Calculated properties

formula  symmetry  functional  remark  result
Ga$_2$SeTe$_2$  Cc  MACE-MPA-0 (machine-learned potential)  without LO-TO splitting  highest-frequency Γ mode without LO–TO splitting 239 cm-1
TiV2SiC4  P3m1  DFT (PBEsol)  -  DOS within ~0.2 eV of E$_F$ 0.491 states/eV per atom; G$_H$ 66.80 GPa; polycrystalline Young's modulus (Hill) 180.8 GPa; single-crystal elastic constant C11 327.4 GPa; single-crystal elastic constant C12 140.7 GPa; single-crystal elastic constant C13 143.1 GPa
ordered Ga$_{0.25}$Sc$_{0.5}$Al$_{0.25}$N  Cm  DD-r2SCANH  -  calculated band gap E$_g$ 2.34 eV
SrNiAgSi$_2$  F222  HSE06 hybrid DFT  -  calculated band gap E$_g$ 0.00 eV